Simulation summary

Compound	Symmetry	Functional	Result
TiNi7Sb2As2	I4/mmm, no. 139	DFT (r2SCAN)	unscreened plasma energy of free electrons 4.25 eV; least unscreened plasma energy over polarisations 1.62 eV; lowest plasmon 16.85 eV; plasmonic quality −ε1/ε2 at 633 nm 0.41; sunlight absorbed by an opaque piece 36 %; daylight through a 10 nm film 22 %
ZrNiIn	P-62m	DFT (r2SCAN)	unscreened plasma energy of free electrons 2.56 eV; least unscreened plasma energy over polarisations 0.70 eV; lowest plasmon 14.21 eV; sunlight absorbed by an opaque piece 44 %; daylight through a 10 nm film 17 %; width of hyperbolic range 0.29 eV
Y2Ni4SnGe3	P-4m2, no. 115	DFT (r2SCAN)	unscreened plasma energy of free electrons 4.88 eV; least unscreened plasma energy over polarisations 4.62 eV; lowest plasmon 15.90 eV; plasmonic quality −ε1/ε2 at 633 nm 0.16; sunlight absorbed by an opaque piece 43 %; daylight through a 10 nm film 37 %
TaPd3Au2	Cmmm, no. 65	DFT (r2SCAN)	unscreened plasma energy of free electrons 3.25 eV; least unscreened plasma energy over polarisations 2.40 eV; lowest plasmon 21.35 eV; sunlight absorbed by an opaque piece 41 %; daylight through a 10 nm film 17 %; width of hyperbolic range 0.00 eV
Ta6V7	R-3m, no. 166	DFT (r2SCAN)	unscreened plasma energy of free electrons 2.65 eV; least unscreened plasma energy over polarisations 2.13 eV; lowest plasmon 21.57 eV; sunlight absorbed by an opaque piece 37 %; daylight through a 10 nm film 13 %; width of hyperbolic range 0.00 eV
MgAg2	Cmcm, no. 63	DFT (r2SCAN)	unscreened plasma energy of free electrons 7.99 eV; least unscreened plasma energy over polarisations 7.58 eV; lowest plasmon 7.57 eV; plasmonic quality −ε1/ε2 at 633 nm 3.1; sunlight absorbed by an opaque piece 14 %; daylight through a 10 nm film 45 %
TiMo2Ge6	C222, no. 21	DFT (r2SCAN)	unscreened plasma energy of free electrons 2.02 eV; lowest plasmon 19.66 eV; sunlight absorbed by an opaque piece 45 %; daylight through a 10 nm film 14 %; width of hyperbolic range 0.00 eV; mean interband ε2 from 800 to 2500 nm 29
La3Cu4P4O2	I4/mmm, no. 139	DFT (r2SCAN)	unscreened plasma energy of free electrons 2.70 eV; least unscreened plasma energy over polarisations 0.99 eV; lowest plasmon 1.00 eV; width of clear window above plasmon 0.00 eV; sunlight absorbed by an opaque piece 61 %; daylight through a 10 nm film 32 %
TiNi5Ge	P4/mmm, no. 123	DFT (r2SCAN)	unscreened plasma energy of free electrons 2.62 eV; least unscreened plasma energy over polarisations 2.52 eV; lowest plasmon 14.66 eV; plasmonic quality −ε1/ε2 at 633 nm 0.03; sunlight absorbed by an opaque piece 37 %; daylight through a 10 nm film 11 %
Sc6CuSe2	P-62m, no. 189	DFT (r2SCAN)	unscreened plasma energy of free electrons 2.39 eV; least unscreened plasma energy over polarisations 1.34 eV; lowest plasmon 10.14 eV; plasmonic quality −ε1/ε2 at 633 nm 0.05; sunlight absorbed by an opaque piece 48 %; daylight through a 10 nm film 32 %
PdPtSe4	P2/m	r2SCAN+rVV10	unscreened plasma energy of free electrons 2.99 eV; least unscreened plasma energy over polarisations 2.61 eV; lowest plasmon 21.31 eV; sunlight absorbed by an opaque piece 41 %; daylight through a 10 nm film 18 %; width of hyperbolic range 0.00 eV
Sr2Ni2In3	C2/m, no. 12	DFT (r2SCAN)	unscreened plasma energy of free electrons 3.54 eV; least unscreened plasma energy over polarisations 2.85 eV; lowest plasmon 11.22 eV; plasmonic quality −ε1/ε2 at 633 nm 0.17; sunlight absorbed by an opaque piece 43 %; daylight through a 10 nm film 30 %